{"compound": "YAl2Si2", "space_group": "P-3m1", "system": "r2SCAN structure", "method": "LAK + Boltzmann transport with a constant mean free path", "remark": "the same calculation in r2SCAN missed its lab check; so anisotropic that a polycrystal's value can lie far from the mean", "ordinary low-field Hall coefficient R_H for B ∥ a at 295 K (negative for electrons) [×10⁻¹⁰ m³/C]": -7.40, "normal Hall coefficient at 295 K in a weak magnetic field parallel to c (negative for n-type conduction) [×10⁻¹⁰ m³/C]": -2.77, "ordinary Hall effect (OHE) coefficient averaged over orientations at 295 K (weak field, negative for electrons) [×10⁻¹⁰ m³/C]": -5.86}
{"compound": "LaSn", "space_group": "Cmcm", "system": "axes c < a < b", "method": "PBEsol + Boltzmann transport with electron-phonon scattering", "remark": "the same calculation in r2SCAN missed its lab check on Hall coefficients for a constant mean free path; so anisotropic that a polycrystal's value can lie far from the mean", "ordinary low-field Hall coefficient R_H for B ∥ a at 295 K (negative for electrons) [×10⁻¹⁰ m³/C]": 1.98, "ordinary low-field Hall coefficient R_H for B ∥ b at 295 K (negative for electrons) [×10⁻¹⁰ m³/C]": 9.58, "normal Hall coefficient at 295 K in a weak magnetic field parallel to c (negative for n-type conduction) [×10⁻¹⁰ m³/C]": 6.38, "ordinary Hall effect (OHE) coefficient averaged over orientations at 295 K (weak field, negative for electrons) [×10⁻¹⁰ m³/C]": 5.98, "lattice-scattering-limited Hall mobility at 295 K based on averages over directions [cm² V⁻¹ s⁻¹]": 12}
{"compound": "SrNiSn3", "space_group": "I4mm", "system": "r2SCAN structure", "method": "r2SCAN+SOC + Boltzmann transport with a constant relaxation time", "remark": "the same calculation in r2SCAN missed its lab check on Hall coefficients for a constant mean free path; a component's sign depends on the scattering that is assumed", "ordinary low-field Hall coefficient R_H for B ∥ a at 295 K (negative for electrons) [×10⁻¹⁰ m³/C]": 4.40, "normal Hall coefficient at 295 K in a weak magnetic field parallel to c (negative for n-type conduction) [×10⁻¹⁰ m³/C]": 4.73, "ordinary Hall effect (OHE) coefficient averaged over orientations at 295 K (weak field, negative for electrons) [×10⁻¹⁰ m³/C]": 4.51}
{"compound": "BaBi3", "space_group": "Pm-3m", "system": "r2SCAN structure", "method": "LAK + Boltzmann transport with a constant mean free path", "remark": "the same calculation in r2SCAN missed its lab check; without dispersion, so weakly bound layers or chains may lie too far apart; the lattice has imaginary phonons at 295 K in one or more functionals", "initial slope dρ_H/dB of the ordinary Hall resistivity at 295 K (negative if electron-like) [×10⁻¹⁰ m³/C]": 1.35}
{"compound": "chalcopyrite TlCuSe2", "system": "r2SCAN structure", "method": "r2SCAN + Boltzmann transport with a constant relaxation time", "remark": "this method missed its lab check on Hall coefficients for a constant mean free path; its Fermi surface is small, so slight doping could change this greatly; it has a gap, or nearly one, in some functional, so may be no metal", "ordinary low-field Hall coefficient R_H for B ∥ a at 295 K (negative for electrons) [×10⁻¹⁰ m³/C]": -2800, "normal Hall coefficient at 295 K in a weak magnetic field parallel to c (negative for n-type conduction) [×10⁻¹⁰ m³/C]": -3830, "ordinary Hall effect (OHE) coefficient averaged over orientations at 295 K (weak field, negative for electrons) [×10⁻¹⁰ m³/C]": -3140}
{"compound": "CaZn2Al2", "space_group": "I4/mmm", "system": "r2SCAN structure", "method": "HSE06 + Boltzmann transport with a constant mean free path", "remark": "the same calculation in r2SCAN missed its lab check", "ordinary low-field Hall coefficient R_H for B ∥ a at 295 K (negative for electrons) [×10⁻¹⁰ m³/C]": 1.11, "normal Hall coefficient at 295 K in a weak magnetic field parallel to c (negative for n-type conduction) [×10⁻¹⁰ m³/C]": 2.53, "ordinary Hall effect (OHE) coefficient averaged over orientations at 295 K (weak field, negative for electrons) [×10⁻¹⁰ m³/C]": 1.58}
{"compound": "La3B2N4", "space_group": "Immm", "system": "r2SCAN structure, axes a < b < c", "method": "LAK + Boltzmann transport with a constant mean free path", "remark": "the same calculation in r2SCAN missed its lab check; a component's sign depends on the scattering that is assumed; so anisotropic that a polycrystal's value can lie far from the mean", "ordinary low-field Hall coefficient R_H for B ∥ a at 295 K (negative for electrons) [×10⁻¹⁰ m³/C]": -24.0, "ordinary low-field Hall coefficient R_H for B ∥ b at 295 K (negative for electrons) [×10⁻¹⁰ m³/C]": 7.47, "normal Hall coefficient at 295 K in a weak magnetic field parallel to c (negative for n-type conduction) [×10⁻¹⁰ m³/C]": 4.07, "ordinary Hall effect (OHE) coefficient averaged over orientations at 295 K (weak field, negative for electrons) [×10⁻¹⁰ m³/C]": -4.15}
{"compound": "K2Ni12As7", "space_group": "P-6", "system": "r2SCAN structure", "method": "r2SCAN+SOC + Boltzmann transport with a constant relaxation time", "remark": "the same calculation in r2SCAN missed its lab check on Hall coefficients for a constant mean free path; the mean Hall coefficient's sign depends on the scattering that is assumed; so anisotropic that a polycrystal's value can lie far from the mean", "ordinary low-field Hall coefficient R_H for B ∥ a at 295 K (negative for electrons) [×10⁻¹⁰ m³/C]": -2.41, "normal Hall coefficient at 295 K in a weak magnetic field parallel to c (negative for n-type conduction) [×10⁻¹⁰ m³/C]": 4.96, "ordinary Hall effect (OHE) coefficient averaged over orientations at 295 K (weak field, negative for electrons) [×10⁻¹⁰ m³/C]": 0.050}
{"compound": "ZrTi2O", "space_group": "Cmmm", "system": "axes c < a < b", "method": "PBEsol + Boltzmann transport with electron-phonon scattering", "remark": "the same calculation in r2SCAN missed its lab check on Hall coefficients for a constant mean free path", "ordinary low-field Hall coefficient R_H for B ∥ a at 295 K (negative for electrons) [×10⁻¹⁰ m³/C]": -2.00, "ordinary low-field Hall coefficient R_H for B ∥ b at 295 K (negative for electrons) [×10⁻¹⁰ m³/C]": 1.81, "normal Hall coefficient at 295 K in a weak magnetic field parallel to c (negative for n-type conduction) [×10⁻¹⁰ m³/C]": -2.45, "ordinary Hall effect (OHE) coefficient averaged over orientations at 295 K (weak field, negative for electrons) [×10⁻¹⁰ m³/C]": -0.879, "lattice-scattering-limited Hall mobility at 295 K based on averages over directions [cm² V⁻¹ s⁻¹]": 3.1}
{"compound": "RhHg2", "space_group": "P4/mmm", "system": "r2SCAN structure", "method": "r2SCAN+SOC + Boltzmann transport with a constant mean free path", "remark": "the same calculation in r2SCAN missed its lab check; a component's sign depends on the scattering that is assumed", "ordinary low-field Hall coefficient R_H for B ∥ a at 295 K (negative for electrons) [×10⁻¹⁰ m³/C]": -2.20, "normal Hall coefficient at 295 K in a weak magnetic field parallel to c (negative for n-type conduction) [×10⁻¹⁰ m³/C]": -0.235, "ordinary Hall effect (OHE) coefficient averaged over orientations at 295 K (weak field, negative for electrons) [×10⁻¹⁰ m³/C]": -1.54}
{"compound": "Li2AgGe", "space_group": "R-3m", "system": "r2SCAN structure", "method": "PBEsol + Boltzmann transport with a constant mean free path", "remark": "the same calculation in r2SCAN missed its lab check; so anisotropic that a polycrystal's value can lie far from the mean", "ordinary low-field Hall coefficient R_H for B ∥ a at 295 K (negative for electrons) [×10⁻¹⁰ m³/C]": 3.89, "normal Hall coefficient at 295 K in a weak magnetic field parallel to c (negative for n-type conduction) [×10⁻¹⁰ m³/C]": 3.63, "ordinary Hall effect (OHE) coefficient averaged over orientations at 295 K (weak field, negative for electrons) [×10⁻¹⁰ m³/C]": 3.81}
{"compound": "NaAg2", "space_group": "Fd-3m", "system": "r2SCAN structure", "method": "r2SCAN + Boltzmann transport with a constant relaxation time", "remark": "this method missed its lab check on Hall coefficients for a constant mean free path", "initial slope dρ_H/dB of the ordinary Hall resistivity at 295 K (negative if electron-like) [×10⁻¹⁰ m³/C]": -1.07}
{"compound": "half-Heusler MgCuSn", "system": "r2SCAN structure", "method": "r2SCAN + Boltzmann transport with a constant mean free path", "remark": "this method missed its lab check", "initial slope dρ_H/dB of the ordinary Hall resistivity at 295 K (negative if electron-like) [×10⁻¹⁰ m³/C]": 1.93}
{"compound": "HfRuP", "space_group": "P-62m", "system": "r2SCAN structure", "method": "HSE06 + Boltzmann transport with a constant mean free path", "remark": "the same calculation in r2SCAN missed its lab check; a component's sign depends on the scattering that is assumed; so anisotropic that a polycrystal's value can lie far from the mean", "ordinary low-field Hall coefficient R_H for B ∥ a at 295 K (negative for electrons) [×10⁻¹⁰ m³/C]": 1.02, "normal Hall coefficient at 295 K in a weak magnetic field parallel to c (negative for n-type conduction) [×10⁻¹⁰ m³/C]": 11.8, "ordinary Hall effect (OHE) coefficient averaged over orientations at 295 K (weak field, negative for electrons) [×10⁻¹⁰ m³/C]": 4.63}
{"compound": "o-ZrRuP", "system": "r2SCAN structure, axes b < a < c", "method": "r2SCAN+SOC + Boltzmann transport with a constant relaxation time", "remark": "the same calculation in r2SCAN missed its lab check on Hall coefficients for a constant mean free path", "ordinary low-field Hall coefficient R_H for B ∥ a at 295 K (negative for electrons) [×10⁻¹⁰ m³/C]": -0.941, "ordinary low-field Hall coefficient R_H for B ∥ b at 295 K (negative for electrons) [×10⁻¹⁰ m³/C]": 0.005, "normal Hall coefficient at 295 K in a weak magnetic field parallel to c (negative for n-type conduction) [×10⁻¹⁰ m³/C]": -0.449, "ordinary Hall effect (OHE) coefficient averaged over orientations at 295 K (weak field, negative for electrons) [×10⁻¹⁰ m³/C]": -0.462}
{"compound": "LaNi2Ge2", "space_group": "I4/mmm", "system": "r2SCAN structure", "method": "LAK + Boltzmann transport with a constant mean free path", "remark": "the same calculation in r2SCAN missed its lab check", "ordinary low-field Hall coefficient R_H for B ∥ a at 295 K (negative for electrons) [×10⁻¹⁰ m³/C]": 2.23, "normal Hall coefficient at 295 K in a weak magnetic field parallel to c (negative for n-type conduction) [×10⁻¹⁰ m³/C]": -0.217, "ordinary Hall effect (OHE) coefficient averaged over orientations at 295 K (weak field, negative for electrons) [×10⁻¹⁰ m³/C]": 1.41}